Computed values

Within r²SCAN, the (11-20) face of hexagonal iridium monoboride (IrB) (P-6m2, #187) (thickness t = 4.5 Å) is found to have a surface energy of 2.42 J/m².
Within HSE, the (1 1 0) face of tetragonal tungsten chromium boride (WCrB₂) (I4₁md, #109) (thickness t = 4.3 Å) (remark: doubtful: it includes the strain energy of another functional's geometry) is found to have a surface energy of 2.92 J/m².
The (110) surface of FeNiZn2 (P4/mmm) (7.4 Å film) was studied in HSE (remark: doubtful: it includes the strain energy of another functional's geometry), where its surface energy equals 1.58 J/m².
Within r²SCAN, the (0 0 1) face of orthorhombic Zr-Pd-Au compound Zr₂Pd₂Au (Cmcm, #63) (thickness t = 7.3 Å) is found to have a surface energy of 1.51 J/m².
Within HSE, the (11-20) face of rhombohedral indium cobalt nickel antimonide (In₂CoNiSb₂) (R3m, #160) (thickness t = 6.5 Å) (remark: doubtful: it includes the strain energy of another functional's geometry) is found to have a surface energy of 0.89 J/m².
Within HISS, the (1 1 0) face of tetragonal Nb-V-Ru compound NbVRu₂ (P4/mmm, #123) (thickness t = 8.2 Å) (remark: doubtful: it includes the strain energy of another functional's geometry) is found to have a surface energy of 3.13 J/m².
The (110) surface of Hf2ZnSi (P21/m) (8.9 Å film) was studied in HSE (remark: doubtful: it includes the strain energy of another functional's geometry), where its surface energy equals 2.48 J/m².
The (1 1 0) face of Heusler MgPd₂Sb (thickness t = 4.6 Å) was studied in HSE (remark: doubtful: it includes the strain energy of another functional's geometry), where its surface energy equals 0.77 J/m².